HfAs2O6F2 (P-3m1, no. 164), using the HfP2O6F2 cell parameters by HSE06+D3 (remark: doubtful: two programs disagree under rVV10; without LO-TO splitting) => highest zone-center phonon frequency 1134 cm-1